Simulation summary

We ran TASK on Si on Hf's site near the interface of amorphous HfO2 on amorphous InGaZnO4 (2.6 Å into the amorphous HfO2 from interface 1) (remark: one site in one model; includes a wider rearrangement of the stack; involves a charge at which the stack's own anions bond to each other; the same calculation in HSE06 missed its lab check) and found that its Fermi level above the amorphous InGaZnO4 VBM at which charge states +2 and 0 have equal formation energy is 0.83 eV.